reaction of F⁻(aq) with the low-k SiOCH model cluster Si(OSiH3)2(CH3)-OSiH3 that breaks the Si–O bond, 3 further explicit waters, etchant at 1 mol/L, associative path by ωB97M-V/SMD//B3LYP-D4 (remark: this method missed its lab check) => effective activation Gibbs energy at 25 °C (maximum rise above the lowest preceding minimum, reactants included) 79.4 kJ mol⁻¹, log10 of the Eyring rate constant per bond (s⁻¹) at 25 °C and 1 M etchant -1.1, common logarithm of the per-bond second-order rate constant k2 in L mol⁻¹ s⁻¹ (Eyring theory, 25 °C, infinite dilution) -1.1
the aqueous cleavage of the Si-O bond of Si(OSiH3)2(OCH3)-OSiH3 (a cluster model of SiO2) by water (helped by H3PO4), 3 further explicit waters, etchant at 1 mol/L, associative path by ωB97M-V/SMD//B3LYP-D4 (remark: this method missed its lab check) => effective activation Gibbs energy at 25 °C (maximum rise above the lowest preceding minimum, reactants included) 104.3 kJ mol⁻¹, log10 of the Eyring rate constant per bond (s⁻¹) at 25 °C and 1 M etchant -5.5, common logarithm of the per-bond second-order rate constant k2 in L mol⁻¹ s⁻¹ (Eyring theory, 25 °C, infinite dilution) -5.5
hydrolytic cleavage of the silicon–germanium bond of the SiGe model compound SiH3-GeH3 by H2O in an aqueous medium, 3 further explicit waters, in pure water, direct path with no adduct by r²SCAN-D4/SMD//B3LYP-D4 (remark: this method missed its lab check; ωB97M-V's barriers for Ge and SiGe are far above those from measured etch rates) => effective activation Gibbs energy at 25 °C (maximum rise above the lowest preceding minimum, reactants included) 96.5 kJ mol⁻¹, common logarithm of the transition-state theory (TST) rate per bond per second in pure water at 25 °C -4.1
aqueous cleavage of the Si-H bond of SiH(SiH3)2-H (a cluster model of silicon) by HO2⁻ (keeping its O-O bond), 3 further explicit waters, etchant at 1 mol/L, associative path by ωB97M-V/SMD//B3LYP-D4 (remark: this method missed its lab check) => effective activation Gibbs energy at 25 °C (maximum rise above the lowest preceding minimum, reactants included) 75.7 kJ mol⁻¹, log10 of the Eyring rate constant per bond (s⁻¹) at 25 °C and 1 M etchant -0.5, common logarithm of the per-bond second-order rate constant k2 in L mol⁻¹ s⁻¹ (Eyring theory, 25 °C, infinite dilution) -0.5
oxidation of the Si-Si bond in the silicon cluster model SiH2F-SiH3 by H2O2 in aqueous solution, 3 further explicit waters, etchant at 1 mol/L, multistep oxidation by r²SCAN-D4/SMD//B3LYP-D4 (remark: this method missed its lab check) => effective activation Gibbs energy at 25 °C (maximum rise above the lowest preceding minimum, reactants included) 38.5 kJ mol⁻¹, log10 of the Eyring rate constant per bond (s⁻¹) at 25 °C and 1 M etchant 6.0
the aqueous cleavage of the Si-O bond of Si(CH2NH2)(OH)2-OSiH3 (a cluster model of a low-k film or a silane's monolayer) by OH⁻, 3 further explicit waters, etchant at 1 mol/L, associative path by ωB97M-V/C-PCM//B3LYP-D4 (remark: this method missed its lab check) => effective activation Gibbs energy at 25 °C (maximum rise above the lowest preceding minimum, reactants included) 57.8 kJ mol⁻¹, log10 of the Eyring rate constant per bond (s⁻¹) at 25 °C and 1 M etchant 2.7
Si–Si bond scission by aqueous HF2⁻ in SiH2(OH)-Si(SiH3)(GeH3)2 (SiGe cluster model), 3 further explicit waters, etchant at 1 mol/L, associative path by PBE0-D3(BJ)/SMD//B3LYP-D4 (remark: this method missed its lab check) => effective activation Gibbs energy at 25 °C (maximum rise above the lowest preceding minimum, reactants included) 52.5 kJ mol⁻¹, log10 of the Eyring rate constant per bond (s⁻¹) at 25 °C and 1 M etchant 3.6
aqueous cleavage of the Si-F bond of Si(SiH3)3-F (a cluster model of silicon after a halogen's etch) by HO2⁻ (keeping its O-O bond), 3 further explicit waters, etchant at 1 mol/L, an alternative to the lowest path found, associative path by r²SCAN-D4/SMD//B3LYP-D4 (remark: this method missed its lab check; rough, as a constrained structure stands in for a saddle) => effective activation Gibbs energy at 25 °C (maximum rise above the lowest preceding minimum, reactants included) 33.2 kJ mol⁻¹
hydrolytic cleavage of the silicon–nitrogen bond of the SiCN model compound Si(OH)3-NHSi(CH3)3 by H2O in an aqueous medium, 3 further explicit waters, in pure water, associative path by ωB97M-V/C-PCM//B3LYP-D4 (remark: this method missed its lab check; ωB97M-V's Si-N barriers are far below those from measured etch rates) => effective activation Gibbs energy at 25 °C (maximum rise above the lowest preceding minimum, reactants included) 81.0 kJ mol⁻¹, common logarithm of the transition-state theory (TST) rate per bond per second in pure water at 25 °C -1.4
the aqueous cleavage of the Si-C bond of Si(OH)3-CH3 (a cluster model of a low-k organosilicate) by acid hydrolysis with H3O⁺, 3 further explicit waters, etchant at 1 mol/L, dissociative path by DLPNO-CCSD(T)/CBS//B3LYP-D4 plus ωB97M-V/SMD solvation (remark: this method missed its lab check; probably too high, as the hydronium must stay beside the bond) => effective activation Gibbs energy at 25 °C (maximum rise above the lowest preceding minimum, reactants included) 185.5 kJ mol⁻¹, log10 of the Eyring rate constant per bond (s⁻¹) at 25 °C and 1 M etchant -19.7
the aqueous cleavage of the Si-Ge bond of SiH(GeH3)(SiH3)-GeH3 (a cluster model of SiGe) by HF2⁻, 3 further explicit waters, etchant at 1 mol/L, associative path by LC-ωPBE-D3(BJ)/SMD//B3LYP-D4 (remark: this method missed its lab check; ωB97M-V's barriers for Ge and SiGe are far above those from measured etch rates) => effective activation Gibbs energy at 25 °C (maximum rise above the lowest preceding minimum, reactants included) 114.3 kJ mol⁻¹, log10 of the Eyring rate constant per bond (s⁻¹) at 25 °C and 1 M etchant -7.2
B–N bond cleavage in B(OH)2-NHSiH3 (a cluster model of SiBN) by HF2⁻ in aqueous solution, 3 further explicit waters, etchant at 1 mol/L, an alternative to the lowest path found, associative path by r²SCAN-D4/SMD//B3LYP-D4 (remark: this method missed its lab check) => effective activation Gibbs energy at 25 °C (maximum rise above the lowest preceding minimum, reactants included) 74.8 kJ mol⁻¹
Si(CH3)(OH)2–OSiH3 + OH⁻(aq) (Si–O cleavage, low-k SiCOH cluster model), 3 further explicit waters, etchant at 1 mol/L, associative path by DLPNO-CCSD(T)/CBS//B3LYP-D4 plus ωB97M-V/SMD solvation (remark: this method missed its lab check) => effective activation Gibbs energy at 25 °C (maximum rise above the lowest preceding minimum, reactants included) 66.7 kJ mol⁻¹, log10 of the Eyring rate constant per bond (s⁻¹) at 25 °C and 1 M etchant 1.1
the aqueous cleavage of the Si-Si bond of SiH2-Si on an edge of a ten-atom cage cut from silicon and capped with H, as on a (100) face (a cluster model of silicon) by F⁻, 3 further explicit waters, etchant at 1 mol/L, direct path with no adduct by r²SCAN-D4/SMD//B3LYP-D4 (remark: this method missed its lab check) => effective activation Gibbs energy at 25 °C (maximum rise above the lowest preceding minimum, reactants included) 92.4 kJ mol⁻¹, log10 of the Eyring rate constant per bond (s⁻¹) at 25 °C and 1 M etchant -3.4
Ga–O bond-breaking reaction of the Ga2O3 model cluster Ga(OH)2(H2O)-OGa(OH)2(H2O) with AcOH in water, 3 further explicit waters, etchant at 1 mol/L, a path on which the metal first binds the new group by PBE0-D3(BJ)/SMD//B3LYP-D4 (remark: this method missed its lab check; the metal has fewer neighbors than in many solids, so may react far more easily than its film; the metal may hold too few waters; ωB97M-V's barriers on metals are below measured ones; forms with a further bridge, which can be much lower, were left out) => effective activation Gibbs energy at 25 °C (maximum rise above the lowest preceding minimum, reactants included) 39.7 kJ mol⁻¹, log10 of the Eyring rate constant per bond (s⁻¹) at 25 °C and 1 M etchant 5.8
Si–H bond-breaking reaction of Si(GeH3)2F–H, a cluster model for SiGe, with HF2⁻(aq), 3 further explicit waters, etchant at 1 mol/L, associative path by r²SCAN-D4/SMD//B3LYP-D4 (remark: this method missed its lab check; B3LYP-D4 and ωB97M-V disagree, so the saddle may be misplaced) => effective activation Gibbs energy at 25 °C (maximum rise above the lowest preceding minimum, reactants included) 43.1 kJ mol⁻¹, log10 of the Eyring rate constant per bond (s⁻¹) at 25 °C and 1 M etchant 5.2
Ga–As bond oxidation in Ga(OH)2(H2O)-AsH2 (GaAs cluster model) by aqueous H2O2, 1 further explicit water, etchant at 1 mol/L, multistep oxidation by ωB97M-V/SMD//B3LYP-D4 (remark: this method missed its lab check; B3LYP-D4 and ωB97M-V disagree, so the saddle may be misplaced; probably too high, as this functional overestimates saddles with a long O-O bond; the metal has fewer neighbors than in many solids, so may react far more easily than its film; the metal may hold too few waters; ωB97M-V's barriers on metals are below measured ones) => effective activation Gibbs energy at 25 °C (maximum rise above the lowest preceding minimum, reactants included) 117.2 kJ mol⁻¹, log10 of the Eyring rate constant per bond (s⁻¹) at 25 °C and 1 M etchant -7.7
the aqueous cleavage of the Ge-Sn bond of Ge(OH)3-SnH3 (a cluster model of GeSn) by water, 3 further explicit waters, in pure water, associative path by r²SCAN-D4/SMD//B3LYP-D4 (remark: this method missed its lab check) => effective activation Gibbs energy at 25 °C (maximum rise above the lowest preceding minimum, reactants included) 116.0 kJ mol⁻¹, common logarithm of the transition-state theory (TST) rate per bond per second in pure water at 25 °C -7.5
aqueous cleavage of the Si-O bond of Si(CH3)-O at a corner of the cage Si4O6, whose other corners bear H (a cluster model of a low-k organosilicate) by water, 3 further explicit waters, in pure water, an alternative to the lowest path found, associative path by ωB97M-V/SMD//B3LYP-D4 (remark: this method missed its lab check) => effective activation Gibbs energy at 25 °C (maximum rise above the lowest preceding minimum, reactants included) 93.9 kJ mol⁻¹
the aqueous cleavage of the Si-O bond of SiH2(SiH3)-OH (a cluster model of silicon) by HF2⁻, 3 further explicit waters, etchant at 1 mol/L, associative path by ωB97M-V/SMD//B3LYP-D4 (remark: this method missed its lab check) => effective activation Gibbs energy at 25 °C (maximum rise above the lowest preceding minimum, reactants included) 54.7 kJ mol⁻¹, log10 of the Eyring rate constant per bond (s⁻¹) at 25 °C and 1 M etchant 3.2, common logarithm of the per-bond second-order rate constant k2 in L mol⁻¹ s⁻¹ (Eyring theory, 25 °C, infinite dilution) 3.2
the aqueous cleavage of the Si-O bond of SiF3-OB(OH)3⁻ (a cluster model of borosilicate glass) by acid hydrolysis with H3O⁺, 3 further explicit waters, etchant at 1 mol/L, associative path by r²SCAN-D4/SMD//B3LYP-D4 (remark: this method missed its lab check) => effective activation Gibbs energy at 25 °C (maximum rise above the lowest preceding minimum, reactants included) 22.6 kJ mol⁻¹, log10 of the Eyring rate constant per bond (s⁻¹) at 25 °C and 1 M etchant 8.8
F⁻-induced Si–C bond rupture in Si(OH)3-CH2SiH3 (a molecular model of SiC or SiCO) in aqueous media, 1 further explicit water, etchant at 1 mol/L, associative path by LC-ωPBE-D3(BJ)/SMD//B3LYP-D4 (remark: this method missed its lab check; B3LYP-D4 and ωB97M-V disagree, so the saddle may be misplaced; with so few waters the separated reactants lie too high, so the etchant seems too reactive) => effective activation Gibbs energy at 25 °C (maximum rise above the lowest preceding minimum, reactants included) 118.9 kJ mol⁻¹, log10 of the Eyring rate constant per bond (s⁻¹) at 25 °C and 1 M etchant -8.0
aqueous In-P scission with HF as the etching species (InCl2(H2O)-PH2 cluster for InP), 3 further explicit waters, etchant at 1 mol/L, a path on which the metal first binds the new group by PBE0-D3(BJ)/SMD//B3LYP-D4 (remark: this method missed its lab check; the metal has fewer neighbors than in many solids, so may react far more easily than its film; the metal may hold too few waters; ωB97M-V's barriers on metals are below measured ones) => effective activation Gibbs energy at 25 °C (maximum rise above the lowest preceding minimum, reactants included) 53.4 kJ mol⁻¹, log10 of the Eyring rate constant per bond (s⁻¹) at 25 °C and 1 M etchant 3.4
aqueous Zr-O scission with HCl as the etching species (ZrF3-OZr(OH)3 cluster for ZrO2), 3 further explicit waters, etchant at 1 mol/L, its parts already together, a path on which the metal first binds the new group by ωB97M-V/C-PCM//B3LYP-D4 (remark: this method missed its lab check; the metal has fewer neighbors than in many solids, so may react far more easily than its film; the metal may hold too few waters; ωB97M-V's barriers on metals are below measured ones; forms with a further bridge, which can be much lower, were left out) => effective activation Gibbs energy at 25 °C (maximum rise above the lowest preceding minimum, reactants and off-path minima included) 82.8 kJ mol⁻¹, log₁₀(k_TST/s⁻¹) per bond (25 °C, [preassociated etchant] = 1 M) -1.7
the aqueous cleavage of the Si-O bond of Si(OH)3-OSiF3 (a cluster model of SiO2) by acid hydrolysis with H3O⁺, 3 further explicit waters, etchant at 1 mol/L, associative path by r²SCAN-D4/SMD//B3LYP-D4 (remark: this method missed its lab check; probably too high, as the hydronium must stay beside the bond) => effective activation Gibbs energy at 25 °C (maximum rise above the lowest preceding minimum, reactants included) 75.1 kJ mol⁻¹, log10 of the Eyring rate constant per bond (s⁻¹) at 25 °C and 1 M etchant -0.4
aqueous Si-Si cleavage reaction between NH3 and the SiH2(SiH3)-SiH3 cluster model of silicon, 3 further explicit waters, etchant at 1 mol/L, direct path with no adduct by ωB97M-V/C-PCM//B3LYP-D4 (remark: this method missed its lab check) => effective activation Gibbs energy at 25 °C (maximum rise above the lowest preceding minimum, reactants included) 151.6 kJ mol⁻¹, log10 of the Eyring rate constant per bond (s⁻¹) at 25 °C and 1 M etchant -13.8
aqueous cleavage of the Si-O bond of Si(CH3)2(CH2OC(O)(C(CH3)(=CH2)))-OCH2CH3 by acid hydrolysis with H3O⁺, 3 further explicit waters, etchant at 1 mol/L, associative path by r²SCAN-D4/SMD//B3LYP-D4 (remark: this method missed its lab check) => effective activation Gibbs energy at 25 °C (maximum rise above the lowest preceding minimum, reactants included) 69.1 kJ mol⁻¹, log10 of the Eyring rate constant per bond (s⁻¹) at 25 °C and 1 M etchant 0.7
aqueous-phase Si–N bond breaking by HF in silicon nitride modeled by the Si(NH2)2(OH)-NH2 cluster, 3 further explicit waters, etchant at 1 mol/L, associative path by ωB97M-V/C-PCM//B3LYP-D4 (remark: this method missed its lab check; ωB97M-V's Si-N barriers are far below those from measured etch rates) => effective activation Gibbs energy at 25 °C (maximum rise above the lowest preceding minimum, reactants included) 28.8 kJ mol⁻¹, log10 of the Eyring rate constant per bond (s⁻¹) at 25 °C and 1 M etchant 7.7
F⁻-mediated splitting of SiF3-SnH3 (SiGeSn model cluster) at its Si–Sn bond under aqueous conditions, 3 further explicit waters, etchant at 1 mol/L, an alternative to the lowest path found, associative path by PBE0-D3(BJ)/SMD//B3LYP-D4 (remark: this method missed its lab check; rough, as a constrained structure stands in for a saddle) => effective activation Gibbs energy at 25 °C (maximum rise above the lowest preceding minimum, reactants included) 31.6 kJ mol⁻¹
breaking of the Si–Cl bond in SiCl3-Cl by aqueous HF2⁻, 3 further explicit waters, etchant at 1 mol/L, associative path by r²SCAN-D4/SMD//B3LYP-D4 (remark: this method missed its lab check) => effective activation Gibbs energy at 25 °C (maximum rise above the lowest preceding minimum, reactants included) 45.3 kJ mol⁻¹, log10 of the Eyring rate constant per bond (s⁻¹) at 25 °C and 1 M etchant 4.9
the aqueous cleavage of the Al-N bond of [Al(OH)3-NH2]⁻ (a cluster model of AlN in an alkali) by HF, 3 further explicit waters, etchant at 1 mol/L, a path on which the metal first binds the new group by DLPNO-CCSD(T)/CBS//B3LYP-D4 plus ωB97M-V/SMD solvation (remark: this method missed its lab check; the metal has fewer neighbors than in many solids, so may react far more easily than its film; the metal may hold too few waters; ωB97M-V's barriers on metals are below measured ones) => effective activation Gibbs energy at 25 °C (maximum rise above the lowest preceding minimum, reactants included) 8.4 kJ mol⁻¹, log10 of the Eyring rate constant per bond (s⁻¹) at 25 °C and 1 M etchant 11.3
H3PO4-aided B-O hydrolysis step in the aqueous etching of borosilicate glass (cluster model B(OH)F-OSi(OH)3), 3 further explicit waters, etchant at 1 mol/L, an alternative to the lowest path found, associative path by PBE0-D3(BJ)/SMD//B3LYP-D4 (remark: this method missed its lab check) => effective activation Gibbs energy at 25 °C (maximum rise above the lowest preceding minimum, reactants included) 56.1 kJ mol⁻¹